Calculated properties

- Fe(110) deposited on MoN(10−11): r2SCAN+rVV10 interfacial cleavage energy 3.96 J m⁻², work of adhesion (capped at twice the metal surface energy) 3.96 J m⁻², Young contact angle θY 66.8 degrees, separation between the metal and substrate slabs 1.75 angstrom
- skutterudite IrAs₃(110) on cubic BaF₂(110): r2SCAN+rVV10 work of separation (WoS) 0.612 J m⁻², shortest distance across the interface 2.19 angstrom, dipole-induced potential shift at the interface 1.88 eV
- trigonal Bi₄Mg₅Ba (P-3m1, no. 164): r2SCAN+rVV10 Wad on Mg(0001) (r²SCAN+rVV10) 0.58 J m⁻², r2SCAN+rVV10 interfacial energy with Mg(0001) 0.53 J m⁻², wetting ratio Wad/2γ with Mg(0001) (r²SCAN+rVV10) 0.408
- MoSeTe on PtSeS: HSE06 with r2SCAN's spin-orbit shift theoretical bandgap of the bottom layer 2.11 eV, theoretical bandgap of the top layer 1.59 eV
- InP/In₀.₇₅Al₀.₁₂₅Ga₀.₁₂₅As heterojunction on InP(001): HSE06+SOC conduction-band edge of the second layer above that of the first layer -0.296 eV, valence-band edge of the first layer above that of the second layer -0.444 eV, theoretical bandgap of the first layer 1.38 eV, theoretical bandgap of the second layer 0.644 eV
- cubic SrTiO₃(100) with an α-Ti₃SiC₂(0001) overlayer: r2SCAN+rVV10 with HSE06 band edges (remark: this method failed a lab check: a barrier's change between two metals on one substrate) n-type SBH 0.0888 eV, p-type SBH 3.25 eV
- hexagonal GaN(10-10) on rhombohedral RbTbSe₂(10-11): r2SCAN+rVV10 work of separation (WoS) 0.641 J m⁻², shortest distance across the interface 2.39 angstrom, dipole-induced potential shift at the interface 1.02 eV
- bcc Nb(110) on orthorhombic NiFe₂O₄(100) [spinel (110)]: r2SCAN+rVV10 shortest distance across the interface 2.07 angstrom, dipole-induced potential shift at the interface -0.595 eV
- P4/mmm CoPt(001) on R-3m MgCN2(01-12): r2SCAN+rVV10 with HSE06 band edges (remark: this method failed a lab check: a barrier's change between two metals on one substrate) n-type SBH 2.31 eV, p-type SBH 2.72 eV
- InGaAs (25% In)/Al₀.₈₇₅Ga₀.₁₂₅As₀.₇₅Sb₀.₂₅ heterojunction on GaAs(001): HSE06+SOC conduction-band edge of the second layer above that of the first layer 0.335 eV, valence-band edge of the first layer above that of the second layer 0.129 eV, theoretical bandgap of the first layer 0.950 eV, theoretical bandgap of the second layer 1.41 eV
- cubic ZnSe(110) on orthorhombic ThSe₂(001): r2SCAN+rVV10 work of separation (WoS) 0.498 J m⁻², shortest distance across the interface 2.49 angstrom, dipole-induced potential shift at the interface 0.290 eV
- cubic TiW(100) [bcc (100)] on zircon-type ZrSiO₄(110): r2SCAN+rVV10 (remark: this method failed a lab check: work of separation) work of separation (WoS) 1.66 J m⁻²
- Cu on amorphous ZrO2: r2SCAN with HSE06 band edges (remark: a learned potential made the glass; doubtful) p-type SBH 3.84 eV
- fcc Al(110) on cubic Cu₃NbS₄(110), coincidence cell 3: r2SCAN+rVV10 shortest distance across the interface 2.30 angstrom, dipole-induced potential shift at the interface -0.164 eV
- cubic GaAs(110)/CsCl-type TlCl(110) interface: r2SCAN+rVV10 with HSE06 band edges valence-band edge of the film above that of the substrate 2.22 eV, conduction-band edge of the film above that of the substrate 1.26 eV
- rhombohedral IrF₃(01-12) with a CsCl-type HoHg(110) overlayer: r2SCAN+rVV10 with HSE06 band edges (remark: this method failed a lab check: a barrier's change between two metals on one substrate; 4f levels left out) n-type SBH 1.92 eV, p-type SBH 1.31 eV
- fcc Pd(111) on orthorhombic Ag₂GeS₃(100): r2SCAN+rVV10 (remark: this method failed a lab check: work of separation) work of separation (WoS) 1.42 J m⁻²
- tetragonal ordered InSb₀.₅P₀.₅ (I-42d, no. 122): HSE06 smallest HSE06 direct gap between the first and second conduction bands near the band edge (up to 5 eV) 1.06 eV
- Pm-3m TbHg(110) on Cc Cu2SiS3(010): r2SCAN+rVV10 (remark: this method failed a lab check: work of separation) work of separation (WoS) 1.88 J m⁻²
- P3121 BeF2(10-11) on F-43m ZnSe(110): r2SCAN+rVV10 work of separation (WoS) 0.327 J m⁻², shortest distance across the interface 2.11 angstrom, dipole-induced potential shift at the interface 0.197 eV
- R-3c Al2O3(01-12) on F-43m CdTe(110): r2SCAN+rVV10 work of separation (WoS) 0.551 J m⁻², shortest distance across the interface 2.35 angstrom, dipole-induced potential shift at the interface -0.342 eV
- monoclinic SrSiO₃(100) with a η′-Cu₆Sn₅(001) overlayer, coincidence cell 2: r2SCAN+rVV10 with HSE06 band edges (remark: this method failed a lab check: a barrier's change between two metals on one substrate) n-type SBH 2.78 eV, p-type SBH 3.67 eV
- hexagonal ZnS(10-10) [4H polytype]/cubic GeTe(111) interface: r2SCAN+rVV10 with HSE06 band edges valence-band edge of the film above that of the substrate -1.70 eV, conduction-band edge of the film above that of the substrate 1.46 eV
- B2 PrMg(110) on tetragonal PbTiO₃(100): r2SCAN+rVV10 shortest distance across the interface 2.06 angstrom, dipole-induced potential shift at the interface -0.0190 eV